DFT results

Within PBEsol (partly with r2SCAN force constants) + T-matrix, Sb on Ga's site in alpha-Ga2O3 in R-3c (charge +2) (remark: not checked against measurements; the defect's scattering is probably a little low; a charged defect's resonance can depend on the cell's size) is found to have a lowest resonant phonon-scattering frequency (sharp or broad, from the scattering phase shifts) of 3.9 THz.

An Al substitutional (Al_C) in cubic diamond (C) (in the q = -1 charge state) was studied in r2SCAN + T-matrix (remark: not checked against measurements), where its lowest resonant phonon-scattering frequency (sharp or broad, from the scattering phase shifts) equals 12 THz.

Within r2SCAN + T-matrix, a P atom occupying a C lattice site (P_C) in 4H-CSi (4H phase, carbon k position, net charge +1 on the defect) (remark: not checked against measurements; the defect's scattering is probably a little low; a charged defect's resonance can depend on the cell's size) is found to have a lowest resonant phonon-scattering frequency (sharp or broad, from the scattering phase shifts) of 7.7 THz.

Within PBEsol (partly with r2SCAN force constants) + T-matrix, Si on Hf's site in monoclinic HfO2 in P21/c (neutral, Si relaxed off the site) (remark: not checked against measurements; the host's anharmonic force constants fit less well than usual; rough, as an atom is too loosely held to be harmonic) is found to have a lowest resonant phonon-scattering frequency (sharp or broad, from the scattering phase shifts) of 0.82 THz.

Within HSE06 (partly with r2SCAN force constants) + T-matrix, a Sc atom occupying an In lattice site (Sc_In) in rhombohedral zinc indium gallium oxide (ZnInGaO4) in R3m (modeled as ordered, uncharged defect) (remark: not checked against measurements; the real, disordered material conducts heat much less well) is found to have a lowest resonant phonon-scattering frequency (sharp or broad, from the scattering phase shifts) of 3.3 THz.

Within PBEsol (partly with r2SCAN force constants) + T-matrix, a Mo atom occupying an Al lattice site (Mo_Al) in wurtzite AlN (q = +1, spin state 2S = 2) (remark: not checked against measurements; the defect's scattering is probably a little low; a charged defect's resonance can depend on the cell's size; leaves out scattering by the defect's spin or reorientation) is found to have a lowest resonant phonon-scattering frequency (sharp or broad, from the scattering phase shifts) of 3.1 THz.

Within HSE06 (partly with r2SCAN force constants) + T-matrix, Si at an interstitial site (Si_i) in zinc-blende AsGa (in the q = +2 charge state) (remark: not checked against measurements; the defect's scattering is probably a little low; a charged defect's resonance can depend on the cell's size; from a small supercell, whose images affect the defect strongly) is found to have a lowest resonant phonon-scattering frequency (sharp or broad, from the scattering phase shifts) of 3.8 THz.

Within PBEsol (partly with r2SCAN force constants) + T-matrix, a H atom occupying a N lattice site (H_N) in c-BN (q = -2, off-site relaxation to a geometry resembling H_i + neighboring vacancy) (remark: not checked against measurements; the defect's scattering is probably a little low; a charged defect's resonance can depend on the cell's size; from a small supercell, whose images affect the defect strongly; rough, as a distortion around the defect is nearly unstable) is found to have a lowest resonant phonon-scattering frequency (sharp or broad, from the scattering phase shifts) of 12 THz.

As on O's site in MgO in Fm-3m (neutral, 1 unpaired electron) was studied in HSE06 (partly with r2SCAN force constants) + T-matrix (remark: not checked against measurements; leaves out scattering by the defect's spin or reorientation), where its lowest resonant phonon-scattering frequency (sharp or broad, from the scattering phase shifts) equals 4.4 THz.

Within HSE06 (partly with r2SCAN force constants) + T-matrix, a Sb atom occupying a Ga lattice site (Sb_Ga) in wurtzite GaN (neutral charge state) (remark: not checked against measurements) is found to have a lowest resonant phonon-scattering frequency (sharp or broad, from the scattering phase shifts) of 2.7 THz.

Within HSE06 (partly with r2SCAN force constants) + T-matrix, Mn on Al's site in α-Al2O3 in R-3c (charge -1, 5 unpaired electrons) (remark: not checked against measurements; the defect's scattering is probably a little low; a charged defect's resonance can depend on the cell's size; leaves out scattering by the defect's spin or reorientation) is found to have a lowest resonant phonon-scattering frequency (sharp or broad, from the scattering phase shifts) of 5.2 THz.

Pt at an interstitial site (Pt_i) in diamond-cubic Ge (neutral charge state) was studied in HSE06 (partly with r2SCAN force constants) + T-matrix (remark: not checked against measurements; from a small supercell, whose images affect the defect strongly; rough, as an atom is too loosely held to be harmonic), where its lowest resonant phonon-scattering frequency (sharp or broad, from the scattering phase shifts) equals 1.1 THz.

Within HSE06 (partly with r2SCAN force constants) + T-matrix, a P atom occupying a Te lattice site (P_Te) in cubic zinc telluride (ZnTe) in F-43m (in the q = -1 charge state) (remark: not checked against measurements; the defect's scattering is probably a little low; a charged defect's resonance can depend on the cell's size) is found to have a lowest resonant phonon-scattering frequency (sharp or broad, from the scattering phase shifts) of 2.4 THz.

Within r2SCAN + T-matrix, Re on Si's site in diamond cubic Si in Fd-3m (charge -1) (remark: not checked against measurements) is found to have a lowest resonant phonon-scattering frequency (sharp or broad, from the scattering phase shifts) of 2.5 THz.

N at an interstitial site (N_i) in c-AsB (in the q = -1 charge state) was studied in r2SCAN + T-matrix (remark: not checked against measurements; rough, as an atom is too loosely held to be harmonic), where its lowest resonant phonon-scattering frequency (sharp or broad, from the scattering phase shifts) equals 1.8 THz.

A Re atom occupying a Si lattice site (Re_Si) in zinc-blende GeSi (modeled as ordered, charge state q = -1) was studied in r2SCAN + T-matrix (remark: not checked against measurements; the real, disordered material conducts heat much less well), where its lowest resonant phonon-scattering frequency (sharp or broad, from the scattering phase shifts) equals 2.2 THz.

Within r2SCAN + T-matrix, a La atom occupying a Be lattice site (La_Be) in wurtzite BeO (in the q = +1 charge state) (remark: not checked against measurements; the defect's scattering is probably a little low; a charged defect's resonance can depend on the cell's size) is found to have a lowest resonant phonon-scattering frequency (sharp or broad, from the scattering phase shifts) of 2.7 THz.

A Se atom occupying a N lattice site (Se_N) in β-N4Si3 in P63/m (N position 2c on the triad axis, defect with net charge +1) was studied in r2SCAN + T-matrix (remark: not checked against measurements; the defect's scattering is probably a little low; a charged defect's resonance can depend on the cell's size; this method makes the pure crystal's conductivity far too high), where its lowest resonant phonon-scattering frequency (sharp or broad, from the scattering phase shifts) equals 3.7 THz.

A B atom occupying an In lattice site (B_In) in cubic In2O3 (In site of C2 symmetry, charge state +3, 1 unpaired electrons, B displaced off the site) was studied in HSE06 (partly with r2SCAN force constants) + T-matrix (remark: not checked against measurements; the defect's scattering is probably a little low; a charged defect's resonance can depend on the cell's size; leaves out scattering by the defect's spin or reorientation), where its lowest resonant phonon-scattering frequency (sharp or broad, from the scattering phase shifts) equals 2.5 THz.

Interstitial Fe in rutile SnO2 in P42/mnm (charge +3, 5 unpaired electrons) was studied in HSE06 (partly with r2SCAN force constants) + T-matrix (remark: not checked against measurements; the defect's scattering is probably a little low; a charged defect's resonance can depend on the cell's size; leaves out scattering by the defect's spin or reorientation), where its lowest resonant phonon-scattering frequency (sharp or broad, from the scattering phase shifts) equals 2.0 THz.